Calculated properties

UNa2GeTe4 [P2/m, No. 10] by r2SCAN+rVV10 -> effective density of valence states at 300 K 9.5e+19 per cm³, distance to the next valence band of its spin 0.36 eV, distance to the valence top of the other spin 0.26 eV